1T-VS2 (P-3m1, #164) by DFT (PBEsol) -> computed energy gap 0.0 eV